Crystal; Space group; Theory; Near-Fermi-level density of states (DOS, window half-width ≈ 0.4 eV) [states/eV per atom]
PbCoZrLi; #129; r²SCAN; 0.681